Calculated properties

Q: What does PBEsol give for interstitial C at the 31° (-5 -3 4)/(-3 2 1) asymmetric grain boundary in θ-CuAl2 (site at rank 2 of 95 in descending stability according to a machine-learned interatomic potential, solute atoms per area 0.91 nm⁻²) (remark: not checked against measurements)?
A: The ΔE_seg relative to the lowest-energy bulk site in CuAl2 (negative values favor segregation) is -0.52 eV.